Computed values

Calculations on gaseous Be(OtBu)2 with PBE0-D3(BJ) yield a Be-O bond distance, center to ligand of 1.416 angstrom, an intrinsic atomic orbital partial charge on the central beryllium of 1.65 e and a Bader charge of the central Be atom of 1.72 e.